At the r2SCAN+rVV10 shifted to the HSE06 gap level, gamma-S [P2/c] shows a direct absorption edge (α = 1 μm⁻¹) of 3.49 eV, a computed absorption threshold measured from the band-gap energy of 0.38 eV, a direct absorption edge (α = 10 μm⁻¹) of 3.83 eV, a direct optical absorption coefficient α at λ = 589 nm of 0.00 per μm and an ideal solar cell efficiency for a 0.5 μm thick absorber with direct absorption only of 1.5 %. At the r²SCAN level, orthorhombic TmPd2Si [Pnma, #62] shows a bare intraband plasma frequency ħω_p of 2.59 eV, a minimum unscreened plasma energy over polarizations of 2.12 eV, a lowest plasmon frequency of 16.11 eV, an opaque-surface solar absorptance α_sol of 47 %, a luminous transmittance T_lum for a 10 nm thin film of 24 % and a hyperbolic bandwidth of 0.00 eV.